{"formula": "(001) MgSc6Ir5 surface", "sg": "No. 71", "case": "20.6 Å thick film", "xc": "vdW-DF2", "calculated E_g [eV]": 0.0}
{"formula": "Sr3BiO6", "sg": "No. 148", "xc": "PBEsol", "C33 [GPa]": 106.4, "C44 [GPa]": 30.72, "Poisson's ratio (Voigt–Reuss–Hill average)": 0.309}
{"formula": "(10-10) Ta2RuAl3 surface", "sg": "No. 194", "case": "4.4 Å thick film", "xc": "PBEsol", "DOS near E_F (about ±0.2 eV) [states/eV per atom]": 0.630}
{"formula": "Pt2Ag5", "sg": "No. 12", "xc": "EAM (force field)", "G_VRH [GPa]": 41.54, "aggregate Young's modulus Y (VRH) [GPa]": 112.6, "Poisson's ratio (Voigt–Reuss–Hill average)": 0.356, "polycrystalline longitudinal sound velocity [km s⁻¹]": 3.658, "transverse wave speed c_T in a polycrystalline solid [km s⁻¹]": 1.730, "Debye temperature (elastic) [K]": 230.6}
{"formula": "Ti5O", "sg": "C2/c", "case": "neutral Ti vacancy (site 1 of 3), 36-atom cell", "xc": "HSE06", "DOS near E_F (about ±0.4 eV) [states/eV per atom]": 0.505}
{"formula": "ScBi2Se2S2Cl", "sg": "No. 8", "xc": "rMS-RPBEl", "remark": "doubtful: it includes the strain energy of another functional's geometry", "alloy formation enthalpy from the C2/m parent compounds ScBi2S4Cl and ScBi2Se4Cl [meV atom⁻¹]": 3.542}
{"formula": "Y3PtAuAgIn3", "sg": "No. 143", "case": "neutral antisite In on the Y sublattice (InY), 27-atom supercell, referenced to the pure elements", "xc": "PBEsol", "defect formation energy [eV]": 2.0}
{"formula": "(100) Pt6Ag5 surface", "sg": "No. 12", "case": "7.4 Å thick film", "xc": "PBEsol", "DOS near E_F (about ±0.2 eV) [states/eV per atom]": 0.963}
{"formula": "L12 VPd3", "case": "Zr incorporated on the vanadium sublattice (Zr_V), 1/8 substitution", "xc": "MS-B86bl", "remark": "not the ground state", "DOS near E_F (about ±0.4 eV) [states/eV per atom]": 0.779, "spin polarisation near the Fermi level [%]": 57.78, "net magnetic moment of the simulation cell (spin only) [μB]": 9.458, "maximum spin magnetic moment on a single atom [μB]": 1.555}
{"formula": "chalcopyrite MgSiP2", "xc": "PBEsol+D3(BJ)", "ΔH_f [eV per atom]": -0.4}
{"formula": "LaInF6", "sg": "No. 225", "case": "neutral La interstitial (La_i), 32-atom supercell, referenced to the pure elements", "xc": "LDA", "remark": "doubtful: it includes the strain energy of another functional's geometry", "defect formation energy [eV]": -1.6}
{"formula": "SnGe2", "sg": "No. 25", "case": "neutral F at an interstitial site (F_i), 24-atom supercell, Sn-rich conditions", "xc": "BEEF-vdW", "remark": "doubtful: it includes the strain energy of another functional's geometry", "defect formation energy [eV]": -2.3}
{"formula": "BeCN2", "case": "(100) film, thickness ≈ 9 Å, indices referred to the ordered cell, Si substituted for the outermost C", "xc": "r2SCAN", "electron affinity χ [eV]": 4.5}
{"formula": "BaMgAsF", "case": "(100) film, around 11 Å in thickness, indices relative to the ordered structure's axes", "xc": "r2SCAN", "valence band maximum below the vacuum level [eV]": 3.9}
{"formula": "(001) Eu5Pd2 surface", "sg": "No. 15", "case": "3.8 Å thick film", "xc": "PBEsol", "WF [eV]": 2.6}
{"formula": "(100) Ru3RhAl4 surface", "sg": "No. 139", "case": "10.5 Å thick film", "xc": "HSE06", "remark": "doubtful", "DOS near E_F (about ±0.2 eV) [states/eV per atom]": 0.448}
{"formula": "VSe", "sg": "No. 63", "xc": "LDA", "maximum spin magnetic moment on a single atom [μB]": 2.104}
{"formula": "Ga7AlSe6S2", "sg": "P3m1", "case": "Te substituting for S (next to 3 Ga), 1 in 6", "xc": "PBEsol+D3", "remark": "doubtful: it includes the strain energy of another functional's geometry", "substitutional energy [eV]": 0.8}
{"formula": "ordered Ta0.0625Nb0.9375", "sg": "No. 65", "case": "neutral vacancy on the Nb sublattice (VNb) (site 3 of 7), simulation box of 32 atoms", "xc": "HSE06", "DOS near E_F (about ±0.4 eV) [states/eV per atom]": 1.139}
{"formula": "NaAu3HfTe4", "sg": "No. 215", "case": "neutral vacancy on the Hf sublattice (VHf), 36-atom supercell, referenced to the pure elements", "xc": "LDA", "remark": "doubtful: it includes the strain energy of another functional's geometry", "defect formation energy [eV]": 4.6}
{"formula": "(100) La5PSe4 surface", "sg": "No. 139", "case": "8.5 Å thick film", "xc": "HSE06", "remark": "doubtful: it includes the strain energy of another functional's geometry", "surface formation energy [J/m2]": 1.0}
{"formula": "(110) TiNb2V surface", "sg": "No. 216", "case": "9.0 Å thick film", "xc": "AM05", "DOS near E_F (about ±0.2 eV) [states/eV per atom]": 1.694, "spin polarisation near the Fermi level [%]": -4.72, "maximum spin magnetic moment on a single atom [μB]": 1.800}
{"formula": "ilmenite-type CuVO3", "sg": "No. 148", "case": "Ga incorporated on the Cu sublattice (Ga_Cu), 1/8 substitution", "xc": "r2SCAN", "calculated occupied-unoccupied gap [eV]": 0.000}
{"formula": "CsMnVCl6", "sg": "No. 149", "xc": "MACE-MPA-0 (machine-learned potential)", "lowest zone-centre optic mode frequency (negative when imaginary) [1/cm]": 42.59}
{"formula": "Ti3NTe", "sg": "No. 63", "case": "neutral H at an interstitial site (H_i), simulation box of 30 atoms", "xc": "r2SCAN", "maximum host-atom displacement Δr_max [Å]": 0.053}
{"formula": "Fe11Co5", "sg": "No. 123", "case": "neutral vacancy on the Fe sublattice (VFe) (site 1 of 4), simulation box of 32 atoms", "xc": "PBEsol", "DOS near E_F (about ±0.4 eV) [states/eV per atom]": 0.671, "spin polarisation near the Fermi level [%]": -14.15, "net magnetic moment of the simulation cell (spin only) [μB]": 70.72, "maximum spin magnetic moment on a single atom [μB]": 2.736}
{"formula": "(11-20) W2RuNi2Si4 surface", "sg": "No. 156", "case": "5.9 Å thick film", "xc": "HSE06", "remark": "doubtful: it includes the strain energy of another functional's geometry", "surface formation energy [J/m2]": 2.0}
{"formula": "MgPtZn", "sg": "No. 216", "xc": "MS-PBEl", "remark": "doubtful", "DOS near E_F (about ±0.4 eV) [states/eV per atom]": 0.336}
{"formula": "CsRbVF2Br4", "sg": "No. 119", "xc": "r2SCAN", "maximum spin magnetic moment on a single atom [μB]": 0.983, "alloy formation enthalpy from the I4/mmm parent compounds Rb2VF2Br4 and Cs2VF2Br4 [meV atom⁻¹]": 4.263}
{"formula": "(11-20) LaRhCuZn surface", "sg": "No. 160", "case": "4.3 Å thick film", "xc": "r2SCAN", "remark": "doubtful", "DOS near E_F (about ±0.2 eV) [states/eV per atom]": 0.568}
{"formula": "Fe2Co3", "case": "(0001) film, t_film ≈ 8 Å, surface ∥ parent {111}_cubic", "xc": "PBEsol", "magnetization M [μ_B/atom]": 2.1}
{"formula": "(10-11) HoOF surface", "sg": "No. 166", "case": "6.4 Å thick film", "xc": "PBEsol", "valence band maximum below the vacuum level [eV]": 5.8}